Computed values

| Formula | Symmetry | Case | Functional | Remark | Closest barium–sulfur distance, charge state -3 [Å] | off-center distance of the Ba dopant, charge state -3 [Å] |
|---|---|---|---|---|---|---|
| 2H-WS₂ | P6₃/mmc, hexagonal | barium dopant on a tungsten site (Ba_W) | DD-RSH-CAM | this charge state isn't settled | 2.74 | 0.04 |